Calculated properties

HSE06 gives MgCd2Te3 [Cc] a lattice parameter along the a axis of 7.992 angstrom, a b of 13.84 angstrom, a lattice parameter c of 7.999 angstrom, a D_calc of 5.032 g/cm³, an average nearest-neighbor distance ⟨d_NN⟩ of 2.810 angstrom and a conventional unit cell angle β of 109.5 °.

r²SCAN gives Zr2Ti3NbN6 [Pm] a lattice parameter along the a axis of 5.381 angstrom, a b of 3.095 angstrom and a lattice parameter c of 7.623 angstrom.

r²SCAN gives aluminum incorporated on the germanium sublattice (next to 2 Ge, 7 Si, 3 Ti and 2 Zr) in ZrTi3Ge3Si5 [P2] (1 out of 9) a lattice parameter along the a axis of 4.941 angstrom, a b of 8.508 angstrom, a lattice parameter c of 5.030 angstrom, an average distance from the dopant site to its 14 nearest neighbors of 2.915 angstrom and an atomic volume change ΔΩ/Ω_0 of 0.132 %.

r²SCAN gives indium incorporated on the titanium sublattice (site 1 of 2) in Ni3Ti-type TiPt3 (1 out of 8) a lattice parameter along the a axis of 5.563 angstrom, a lattice parameter c of 9.084 angstrom, an average distance from the dopant site to its 12 nearest neighbors of 2.817 angstrom and an atomic volume change ΔΩ/Ω_0 of 0.933 %.